## hydroxylated α-Al2O3(0001), with 15.3 bridging OH per nm², band of the O-H stretch of weakly hydrogen-bonded OH bonded to two Al (the 3rd highest in wavenumber of 3 such; one mode per cell) at the reacting site after the step Ru(dmbd)(CO)3 → Ru(dmbd)(CO)2* + CO (dmbd = 2,3-dimethylbutadiene), 1.4 nm² cell
r²SCAN+rVV10 results
remark: such values missed their lab check in r2SCAN+rVV10; the product may have lower forms; rough for a hydrogen-bonded group
anharmonic vibrational frequency in the Morse approximation: 3506 cm^-1